DFT results

r²SCAN run on (111) Co2SiV surface [Fm-3m, cubic], V-terminated, with Co beneath finished: E_vac − E_F = 4.2 eV
r²SCAN run on (10-10) MnTe2Zr6 surface [P-62m, hexagonal], Zr-terminated, with Te beneath finished: E_vac − E_F = 3.5 eV
r²SCAN run on (110) α-SV3 surface, V-terminated, with 2 V beneath finished: E_vac − E_F = 3.5 eV
r²SCAN run on WRu3 [Pmmn], (010) surface, ending in half a plane of Ru over WRu finished: E_vac − E_F = 4.4 eV
r²SCAN run on (100) AlFe4Sc surface [F-43m, cubic], terminated by a half layer of Fe, with Al beneath finished: E_vac − E_F = 4.1 eV
r²SCAN run on (010) AgCu3F9 surface [P21/m, monoclinic], terminated by AgF2 (out of AgF3), with 3 F beneath finished: E_vac − E_F = 7.0 eV
r²SCAN run on (010) Ca2CuGaRh surface [Imm2, orthorhombic], Ca-terminated, with RhCuGa beneath finished: E_vac − E_F = 2.1 eV
r²SCAN run on (100) CTaV2 surface [Cmcm, orthorhombic], CTaV2-terminated, with CTaV2 beneath finished: E_vac − E_F = 3.7 eV
r²SCAN run on Ti3AlO [Cmcm], (001) surface, ending in Ti over O finished: E_vac − E_F = 3.5 eV
r²SCAN run on (11-20) Chevrel-type CdMo6S8 surface, S-terminated, with S beneath finished: E_vac − E_F = 5.3 eV
r²SCAN run on (311) C15 HfMo2 surface, Hf-terminated, with 3 Mo beneath finished: E_vac − E_F = 4.0 eV
r²SCAN run on (11-21) DyInMg surface [P-62m, hexagonal], terminated by 2 In, with 2 Dy beneath finished: E_vac − E_F = 4.0 eV
r²SCAN run on (101) GeOSc surface [P4/nmm, tetragonal], GeO-terminated, with Sc beneath finished: E_vac − E_F = 4.3 eV
r²SCAN run on (101) Ag2Ca surface [Imma, orthorhombic], Ca-terminated, with 2 Ag beneath finished: E_vac − E_F = 2.6 eV
r²SCAN run on (100) Cu7Ge surface [Fm-3m, cubic], Cu3Ge-terminated, with 4 Cu beneath finished: E_vac − E_F = 4.5 eV
r²SCAN run on NdCu4Al8 [I4/mmm], (101) surface, ending in Al over NdCu2Al2 finished: E_vac − E_F = 4.0 eV
r²SCAN run on (101) As2NdNi2 surface [I4/mmm, tetragonal], As-terminated, with Ni beneath finished: E_vac − E_F = 4.7 eV
r²SCAN run on Ti4CN [P21/c], (100) surface, ending in Ti over C finished: E_vac − E_F = 2.7 eV
r²SCAN run on Zr5Pb3S [P63/mcm], (0001) surface, ending in ZrS (out of Zr2S) over Zr3Pb3 finished: E_vac − E_F = 3.6 eV
r²SCAN+rVV10 run on (10-11) Bi2Pb2Te5 surface [P-3m1, trigonal], Te-terminated, with Te, Pb, Bi, Pb, Te and Te beneath finished: E_vac − E_F = 5.0 eV
r²SCAN run on AgMn3Cr8S16 [R3m], (10-11) surface, ending in 2 S (out of 3 S) over S and Ag finished: E_vac − E_F = 5.6 eV
r²SCAN run on (10-10) NTi3 surface [P6322, hexagonal], Ti2N-terminated, with Ti2N beneath finished: E_vac − E_F = 3.2 eV
r²SCAN run on (110) B2 HfRu surface [Pm-3m, cubic], HfRu-terminated, with HfRu beneath finished: E_vac − E_F = 4.4 eV
r²SCAN run on (40-3) Mo2Ti6Zn surface [C2/m, monoclinic], Mo2Ti6Zn-terminated, with Mo2Ti6Zn beneath finished: E_vac − E_F = 4.3 eV
r²SCAN run on YCo2Al10 [Cmcm], (110) surface, ending in 3 Al over 2 Al finished: E_vac − E_F = 4.1 eV
r²SCAN run on Pd6Te [R-3m], (0001) surface, ending in Pd over Pd, Pd, Pd and Pd finished: E_vac − E_F = 4.9 eV
r²SCAN run on A15 Nb3Al [Pm-3n], (111) surface, ending in Al over 3 Nb finished: E_vac − E_F = 4.0 eV
r²SCAN run on (110) In3Pu surface [Pm-3m, cubic], terminated by a half layer of In, with PuIn beneath finished: E_vac − E_F = 3.7 eV
r²SCAN run on L10 NiPt [P4/mmm], (001) surface, ending in Ni over Pt finished: E_vac − E_F = 4.8 eV
r²SCAN run on (100) CCa2Fe2Si2 surface [C2/m, monoclinic], Ca-terminated, with C beneath finished: E_vac − E_F = 2.5 eV
r²SCAN run on (311) Ag8Ca19N7 surface [Fm-3m, cubic], terminated by 2 Ca (out of Ca7Ag), with Ag, N, Ca5Ag (out of Ca7Ag) and 2 N beneath finished: E_vac − E_F = 3.0 eV
r²SCAN run on CaScMg6 [P-6m2], (0001) surface, ending in ScMg3 over CaMg3 finished: E_vac − E_F = 3.8 eV